Computed values

We ran r2SCAN on HSE06 geometries on C replacing O (C_O) in wurtzite zinc oxide (P6_3mc, no. 186) (charge +1, spin 3/2, about C3v symmetry, nucleus: Zn with 4 O at 1.97 Å, 3.24 Å from the atom with the most spin) (remark: this charge is never the stable one) and found that its quadrupole coupling eQVzz/h of ⁶⁷Zn is -0.61 MHz and its net spin on the atom (in its Voronoi cell) is -0.001 electrons.